| formula | case | theory | remark | EB(Mo 3d5/2) (EF = 0, calibrated to one experimental line) [eV] | ΔEB(Mo 3d5/2) relative to the substrate line [eV] | initial-state term of ΔEB(Mo 3d5/2) relative to the substrate line [eV] | final-state component of the Mo 3d5/2 CLS (referenced to the substrate line) [eV] |
|---|---|---|---|---|---|---|---|
| bare Mo(110) | surface Mo atom (bonded to 10 Mo, and to Cl of the adsorbate; level with the adsorbate-free surface's top heavy atom; one of 8 alike) beside reacted WCl5 (split into ClW (on Mo) and 4 × Cl (on Mo)), coverage 0.89 per nm² | r2SCAN ΔSCF on r2SCAN+rVV10 geometries | its lab check passed, but had no case like this; other products may be lower | 227.62 | -0.27 | -0.16 | -0.11 |